DFT results

formula & system & theory & remark & result \\
\hline
Σ37 (610)[001] symmetric tilt grain boundary in fcc Ir & - & RPBE & not checked against measurements & work of separation per unit area 3.76 J/m² \\
Σ21 (541)[-111] symmetric tilt grain boundary in rock-salt TiN & - & DFT-r2SCAN & not checked against measurements & work of separation per unit area 2.62 J/m² \\
the (118)[1-10] symmetric tilt grain boundary in C11b WSi2 & - & RPBE & not checked against measurements & work of separation per unit area 2.70 J/m² \\
Σ29 (423)[11-2] symmetric tilt grain boundary in bcc Nb & - & DFT-PBEsol & not checked against measurements & work of separation per unit area 4.09 J/m² \\
the Σ11 (113)[1-10] symmetric tilt grain boundary in fcc Ag & - & RPBE & not checked against measurements & work of separation per unit area 1.18 J/m² \\
(211) twin boundary in C54 TiSi₂ & a < b < c & RPBE & not checked against measurements & work of separation per unit area 1.98 J/m² \\
the Σ37 (743)[-111] symmetric tilt grain boundary in bcc Ta & - & RPBE & not checked against measurements; the work of separation may be too high; may not be converged; may depend on the cell's size & work of separation per unit area 4.30 J/m² \\
Σ19 (331)[1-10] STGB in CsCl-type IrAl & - & RPBE & not checked against measurements & work of separation per unit area 2.48 J/m² \\
Σ9 (552)/(-1-12)[1-10] asymmetric tilt grain boundary in bcc W & - & DFT-PBEsol & not checked against measurements; the cut leaves faces that lie above the crystal's plain ones & work of separation per unit area 5.42 J/m² \\
symmetric [1-100] tilt GB on the (33-68) plane in hcp Ru & - & RPBE & not checked against measurements & work of separation per unit area 4.10 J/m² \\
the Σ39 (752)[-111] symmetric tilt grain boundary in CsCl-type RuAl & - & DFT-PBEsol & not checked against measurements & work of separation per unit area 3.92 J/m² \\
Σ31 (651)[-111] symmetric tilt grain boundary in CsCl-type NiAl & - & DFT-PBEsol & not checked against measurements; a lower structure may exist; may depend on the cell's size & work of separation per unit area 2.81 J/m² \\
the Σ29 (423)[11-2] symmetric tilt grain boundary in bcc Mo & - & DFT-PBEsol & not checked against measurements & work of separation per unit area 4.80 J/m² \\
hcp Ru(0001) / 7.3 O atoms per nm² / CsCl-type NiAl(110) junction & listed bottom to top, 13:7 surface-cell match, strain ≤ 1.1%, close-packed rows parallel & RPBE & the same calculation in r2SCAN missed its lab check; an idealized interface; the parted faces rebuild; a lower structure may exist & minimum work of separation 2.08 J/m² \\
Σ35 (513)[11-2] symmetric tilt grain boundary in fcc Cu & - & DFT-PBEsol & not checked against measurements & work of separation per unit area 3.18 J/m² \\
(413) twin/matrix interface in β-Sn & - & RPBE & not checked against measurements; a lower structure may exist; the work of separation may be too high; may depend on the cell's size & work of separation per unit area 0.49 J/m² \\
symmetric [1-210] tilt GB on the (30-31) plane in hcp Re & - & DFT-r2SCAN & not checked against measurements; may depend on the cell's size & work of separation per unit area 5.32 J/m² \\
Σ65 (810)[001] symmetric tilt grain boundary in fcc Al & - & DFT-r2SCAN & not checked against measurements & work of separation per unit area 1.65 J/m² \\
Cu(111)/Ru(0001) (fcc/hcp) contact with 14.9 at./nm² of interfacial O & from bottom to top, interface supercell of 13:12 surface cells, strain no more than 1.4%, close-packed rows 16° off those of the crystal before & DFT-r2SCAN & this method missed its lab check; an idealized interface & minimum work of separation 0.93 J/m² \\
Σ15 (5-12)[11-2] symmetric tilt grain boundary in diamond-cubic Ge & - & DFT-PBEsol & not checked against measurements; may depend on the cell's size & work of separation per unit area 1.49 J/m² \\
Σ5 (310)[001] symmetric tilt grain boundary in CsCl-type RhAl & - & RPBE & not checked against measurements & work of separation per unit area 2.85 J/m² \\
the Al-terminated θ-CuAl2(110) / 14.7 O atoms per nm² / Al2-terminated θ-CuAl2(110) junction & listed from the bottom up, close-packed rows parallel & DFT-r2SCAN & this method missed its lab check; an idealized interface; the parted faces rebuild; a lower structure may exist & minimum work of separation 1.54 J/m² \\
(-121) twin interface in monoclinic HfO₂ & - & DFT-PBEsol & not checked against measurements & work of separation per unit area 1.76 J/m² \\
Σ13 (001) twist grain boundary in fcc Rh & - & DFT-PBEsol & not checked against measurements & work of separation per unit area 4.35 J/m² \\